Simulation summary

| Crystal | Space group | Case | Functional | Remark | Result | experiment |
|---|---|---|---|---|---|---|
| Ge2MoSi4Ta2 | C2 | - | DFT (PBEsol) | - | lowest ω_opt(Γ) (< 0 if imaginary) 114.9 cm-1 | - |
| TaMo15 | Pm-3m | - | HSE03 | - | DOS within ~0.4 eV of EF 0.466 states/eV per atom | - |
| β-BeO | - | Pt_Be, site fraction 1/32 | r2SCAN meta-GGA | - | total spin moment per cell 2 Bohr magnetons; maximum spin magnetic moment on a single atom 1.075 Bohr magnetons | - |
| L12 Fe3Ga | Pm-3m | - | DFT-LDA | - | DOS within ~0.4 eV of EF 0.917 states/eV per atom; spin polarisation in the vicinity of the Fermi level -13.65 %; maximum spin magnetic moment on a single atom 2.105 Bohr magnetons | Fe3Ga (Fm-3m): ordered moment = 1.5 μB (for Fe, 298 K, site A) |
| Co4Cu2Ni | C2/m | - | PET-OMat-S (machine-learned potential) | - | G_VRH 78.18 GPa; Hill-averaged Young's modulus 204.3 GPa; ω_max(Γ) of the simulation cell 276.1 cm-1; energy relative to the composition-weighted average of Co5Cu2 and Ni5Cu2 in their C2/m forms 4.198 meV atom⁻¹; Poisson's ratio (Voigt–Reuss–Hill average) 0.307; vL (polycrystal) 5.589 km/s | - |
| Al2S3 | I41md | Br_S (3-fold site), site fraction 1/24 | DFT (PBEsol) | - | calculated width of the largest electronic gap close to EF 2.960 eV; calculated energy gap between occupied and unoccupied states 0.000 eV | undoped Al2S3 (wurtzite): band gap = 4.1 eV (298 K) |
| Zr4N | Cmce | (110) surface, 8.4 Å film | r2SCAN meta-GGA | - | work function 3.03 eV | - |
| LaMnTiGe2 | I-4m2 | - | MACE-MPA-0 (machine-learned potential) | without LO-TO splitting | maximum zone-center phonon frequency (no LO-TO splitting) 246 cm-1 | - |